| compound | space group | system | theory | remark | result |
|---|---|---|---|---|---|
| Ca2Nb4IrPt3 | Amm2 | - | PET-OMAD-S (machine-learned potential) | doubtful: it relaxed to a cell whose proportions differ from the given one's by over 8% | vt (polycrystal) 1.940 km/s; θD from elastic constants 237.4 K |
| Nb2MoCo | Fm-3m | - | r²SCAN | - | V/N 16 Å3/atom |
| Cs3CdCl5 | I4/mcm | neutral Cs interstitial, relative to the pure elements, supercell of 36 atoms | MS0 | doubtful: it includes the strain energy of another functional's geometry | formation energy E_f 0.6 eV |
| CoAuSn6 | R-3 | Fe substituting for Co, 1 in 4 | r²SCAN+rVV10 | - | energy of substitution 0.7 eV |